First-principles data

According to r2SCAN ΔSCF, an O atom (neighbours Zn at 1.95 Å (which has 4 O), In at 2.01 Å (4 O), In at 2.09 Å (5 O)) in amorphous InGaZnO<sub>4</sub> cooled from the melt at 3 K/ps (pristine, quenched model 2) (remark: not checked against measurements; a learned potential made the glass) has a core-level O 1s binding-energy shift (relative to its element's mean in the defect-free film) of -0.23 eV.

At the PBEsol ΔSCF on r2SCAN+rVV10 geometries level, an O atom (bonded to C, and to Si of the surface) of intact adsorbed acetylacetone (enol) on amorphous SiO<sub>2</sub> after drying, with 1.4 free OH/nm² and exposed, strained Si centers (adsorbate coverage of 0.69 per nm²) (remark: not checked against measurements; one small patch, and a learned potential made the glass; the surface is metastable, as it has a lower form; at best metastable, as a reacted form is lower) shows a core-level O 1s binding-energy shift (relative to O bonded to C in gaseous Hacac) of 1.49 eV.

According to PBEsol ΔSCF on HSE06 geometries, an O atom (bonded to 2 Hf at 1.94 to 2.00 Å with an angle of 124°; 1.6 Å into the amorphous HfO2 from the interface) in a stack of HfO<sub>2</sub>-covered Ge(001) (remark: atoms' shifts narrowly missed their lab check; one small model of the interface) has a core-level O 1s binding-energy shift (relative to the mean line inside the amorphous HfO2) of -0.34 eV, an initial-state part of the O 1s shift (relative to the mean line inside the amorphous HfO2) of -0.15 eV and a final-state (screening) part of the O 1s shift (relative to the mean line inside the amorphous HfO2) of -0.19 eV.

According to PBEsol ΔSCF on HSE06 geometries, an O atom (bonded to 2 Si at 1.66 to 1.87 Å with an angle of 118°; 2.8 Å from the defect's centre; 1.3 Å into the amorphous SiO2 from the Si/SiO2 interface at the channel's upper face) at a Si dangling bond (backed by three Si) (charge -1; 0.5 Å into the Si from the Si/SiO2 interface at the channel's upper face) in a stack of HfO2/nitrided SiO2 on Si(001) (remark: atoms' shifts narrowly missed their lab check; one small model of the interface) has a core-level O 1s binding-energy shift (relative to the same atom without the defect) of -1.69 eV, an initial-state part of the O 1s shift (relative to the same atom without the defect) of -1.23 eV and a final-state (screening) part of the O 1s shift (relative to the same atom without the defect) of -0.46 eV.

According to RPBE ΔSCF on r2SCAN+rVV10 geometries, an O atom (in OS; bonded to S, and to Si of the surface) of reacted SOCl2 (split into OS (on Co and Si) and 2 × Cl (on Co and Si)) on bare CoSi2(111), ending in a Si-Co-Si trilayer (coverage 0.91 per nm²) (remark: not checked against measurements; other products may be lower) has a core-level O 1s binding-energy shift (relative to O bonded to S in gaseous SOCl2, after adding the adsorbate-free surface's work function) of -3.14 eV.

According to r2SCAN ΔSCF, a complex of O in an interstitial position and O in an interstitial position (O<sub>i</sub>–O<sub>i</sub>) in diamond cubic Si (charge 0, atom: O with 2 Si at 1.62 to 1.64 Å, part of the defect) (remark: such values missed their lab check; one k-point can split like atoms by about 0.3 eV) has a core-level O 1s binding-energy shift (relative to interstitial O at charge 0) of 0.23 eV, an initial-state part of the O 1s shift (relative to interstitial O at charge 0) of 0.28 eV and a final-state (screening) part of the O 1s shift (relative to interstitial O at charge 0) of -0.05 eV.

According to HSE06 ΔSCF on r2SCAN geometries, an O atom (of a hydroxyl; neighbours Ga at 1.88 Å (which has 4 O), Zn at 2.07 Å (5 O), Zn at 2.27 Å (5 O); H at 1.001 Å; 1.0 Å from the defect) at interstitial H (charge +1; as a hydroxyl; nearest metals Ga at 2.2 Å, Zn at 2.4 Å, Zn at 2.5 Å, Zn at 2.6 Å and Ga at 2.7 Å) in amorphous Ga-Zn oxide (Ga:Zn = 1:1) (remark: a learned potential made the glass; without the cell's charged background, about 0.2 eV higher per unit of positive charge) has a core-level O 1s binding-energy shift (relative to its element's mean in the defect-free film) of 1.95 eV.

At the r2SCAN ΔSCF level, a complex of a substitutional C impurity at the O site and an O vacancy (C<sub>O</sub>–V<sub>O</sub>) in monoclinic HfO<sub>2</sub> (charge 0, on the O site with 3 Hf at 2.04 to 2.14 Å and the O site with 4 Hf at 2.14 to 2.25 Å, atom: O with 4 Hf at 2.03 to 2.28 Å, 4.1 Å from the defect) (remark: such values missed their lab check) shows a core-level O 1s binding-energy shift (relative to the same site in the perfect crystal) of 0.41 eV, a core-level O 1s binding-energy shift (relative to the mean over O's sites in the perfect crystal) of 0.65 eV, an initial-state part of the O 1s shift (relative to the same site in the perfect crystal) of 0.40 eV and a final-state (screening) part of the O 1s shift (relative to the same site in the perfect crystal) of 0.01 eV.

According to HSE06 ΔSCF on r2SCAN geometries, an O atom (neighbours Zn at 1.99 Å (which has 4 O), In at 2.13 Å (5 O), In at 2.15 Å (5 O), In at 2.19 Å (5 O); 2.43 Å from the defect) at an O vacancy holding one H (charge +1; as H on metal; the missing O was bonded to 3 In and 1 Zn; nearest metals In at 2.0 Å, In at 2.4 Å, In at 2.5 Å, Zn at 2.9 Å and In at 3.4 Å) in amorphous In-Ga-Zn oxide (In:Ga:Zn = 5:1:3) (remark: not checked against measurements; a learned potential made the glass; the structure isn't a minimum in HSE06; without the cell's charged background, about 0.2 eV higher per unit of positive charge) has a core-level O 1s binding-energy shift (relative to its element's mean in the defect-free film) of 0.20 eV.

At the r2SCAN ΔSCF level, A-La<sub>2</sub>O<sub>3</sub> (atom: O with 4 La at 2.37 to 2.45 Å) (remark: such values missed their lab check) shows a core-level O 1s binding-energy shift (relative to the mean over O's sites in the perfect crystal) of 0.13 eV.

At the HSE06 ΔSCF on r2SCAN geometries level, a complex of a substitutional N impurity at the C site and a substitutional O impurity at the C site (N<sub>C</sub>–O<sub>C</sub>) in 4H-SiC (4H polytype, charge +1, on the C site with 4 Si at 1.89 Å, atom: O with 3 Si at 1.79 to 1.83 Å, part of the defect) (remark: such values missed their lab check) shows a core-level O 1s binding-energy shift (relative to O on C's site at charge +2) of -1.13 eV.

According to HSE06 ΔSCF on r2SCAN geometries, a substitutional F impurity at the O site (F<sub>O</sub>) in sapphire (Al<sub>2</sub>O<sub>3</sub>) (charge +1, atom: O with 4 Al at 1.87 to 1.96 Å, 2.6 Å from the defect) (remark: such values missed their lab check) has a core-level O 1s binding-energy shift (relative to the perfect crystal) of 0.63 eV.